According to r²SCAN, Ir$_{3}$Ge$_{7}$ [Im-3m] has an averaged Ir self-IFC of 259 N/m and an averaged Ge self-IFC of 151 N/m.